DFT results

crystal & space group & system & theory & remark & result \\
\hline
SrIrO$_{3}$/t-KNbO$_{3}$ (P4mm)/SrIrO$_{3}$ (001) junction with IrO$_{2}$-terminated electrodes at zero bias (short circuit) & - & 17 cation planes thick, ending in KO, cubic perovskite SrIrO3 strained to fit the film, abrupt single-domain model & r²SCAN+rVV10 & the same calculation in HSE06 missed its lab check; sensitive to spin & Φ$_{n}$ (P pointing away from the interface) 1.30 eV; electron Schottky barrier height with polarization pointing toward the interface 0.42 eV; hole barrier height for polarization directed away from the interface 0.67 eV; Schottky barrier for holes Φ$_{Bp}$ (P toward the contact) 1.55 eV \\
aqueous conversion of [TaO(C2H4NO2)(OH)2(H2O)] (distorted octahedral, singlet, ligand bound by 1 amine N and 1 carboxyl O) to [Ta(C2H5NO2)(OH)5] (octahedral, singlet, ligand bound by 1 carboxyl O, protonated at amine N) & - & balanced by liquid water; ligand, in any protonation state: glycinate & ωB97M-V/SMD//B3LYP-D4 with no outer waters & not checked against measurements & change in standard Gibbs free energy at 25 °C 11.9 kJ mol⁻¹ \\
the gas-phase oxidative addition Ru(Me-amd)2(CO) + H2 → RuH2(Me-amd)2(CO) & - & Me-amd: N,N'-dimethylacetamidinate & PBE0-D3(BJ)//ωB97X-D3(BJ) & the same calculation in ωB97M-V missed its lab check on transition metals' reaction enthalpies; a species has a lower, rearranged form & molar reaction enthalpy Δ$_{r}$H at T = 298 K 4.3 kJ mol⁻¹ \\
dissociative electron attachment to gas-phase CHFI yielding I⁻ and CHF & - & - & r²SCAN-D4//ωB97X-D3(BJ) & not checked against measurements & 0 K thermochemical limit for the reaction -0.58 eV \\
uncovered (111) face of iridium & - & Cl atom (in Cl2Si; bonded to Si) of reacted Si2Cl6 (split into Cl2Si (on Ir), Cl3Si (on Ir) and Cl (on Ir)), coverage 0.98 per nm² & PBEsol ΔSCF on r²SCAN+rVV10 geometries & not checked against measurements; other products may be lower & Cl 2p3/2 binding energy shift relative to Cl bonded to Si in gas-phase Si$_{2}$Cl$_{6}$ (work function of the adsorbate-free surface added) -1.93 eV \\
a-HfO$_{2}$ with a surface OH coverage of 6.7 per nm² & - & tetrakis(tert-butoxo)hafnium adsorbed on a full inhibitor layer of butanethiol (bound by BuSH + OH* → C4H9S* + H2O; 3.3 per nm²), 1.19 nm² cell & transition-state theory on HSE06-D3(BJ)//r²SCAN+rVV10 & not checked against measurements; crowded by its periodic images; one patch of a glass that a learned potential made; with estimated vibrations & activation energy for molecular desorption from the Arrhenius equation at 250 °C 1.00 eV; log10 of the molecular desorption rate constant in s⁻¹ at 150 °C 8.9; log10 of the molecular desorption rate constant in s⁻¹ at 250 °C 11.2; log10 of the molecular desorption rate constant in s⁻¹ at 350 °C 12.8 \\
molybdenum & Im-3m, cubic & pair of substitutional titanium (replacing molybdenum) and interstitial carbon atoms, 108-site supercell, 1.93 Å apart, sharing 4 host neighbours, C beside 5 Mo & r2SCAN & not checked against measurements; the interaction reaches far, so further shells and periodic images may matter & pair binding energy (positive when binding is favorable) 0.308 eV \\
tetragonal P42/nmc ZrO$_{2}$ with Sm substituting 6.25% of the cation sites and charge-compensating vacancies on 1.56% of the O sites & - & stress-free, one quasi-random Zr30Sm2O63 cell & LDA & not checked against measurements & shortest axis of the pseudocubic unit cell 5.053 Å; pseudocubic lattice parameter b$_{pc}$, with a$_{pc}$ ≤ b$_{pc}$ ≤ c$_{pc}$ 5.067 Å; max(a$_{pc}$, b$_{pc}$, c$_{pc}$) 5.101 Å \\
organosilicate glass (SiCOH) with CH2 as a quarter of its bridges (modelled as Si32C16O48H32) & - & reaction Si-C + HCl → Si-Cl + H-C of one molecule with one Si-C bond, at one 1.87 Å bond picked for a low transition state, with the attacked Si bonded to 2 O and 2 C, and the leaving C to 2 H and 2 Si at angles of 109°, 110° and 111° to the bond & transition-state theory on r²SCAN+rVV10 & not checked against measurements; the glass is a bond-switching model; no tunnelling or back reaction & log10 prefactor (s⁻¹, incl. ZPE term, 900 °C) 12.9 \\
surface step CH$_{2}$* + O* → CH* + OH* on the (10-11) face of ruthenium & - & - & rev-vdW-DF2 & not checked against measurements & reaction energy for separately adsorbed reactants and products -0.33 eV \\
gaseous Mo(OMe)4⁻ & - & quartet, anion of: tetramethoxomolybdenum & ωB97X-D3(BJ) & a ground state's spin is unsure & ZPE 4.455 eV \\
complex of IrClF$_{5}$ with BCl$_{2}$F formed when IrF$_{6}$ and BCl$_{3}$ exchange ligands in the gas phase & - & quartet & PW6B95-D3(BJ)//ωB97X-D3(BJ) & not checked against measurements; strong spin-orbit coupling is left out & enthalpy minus the summed enthalpies of the isolated reactants, all at 298 K -115.7 kJ mol⁻¹ \\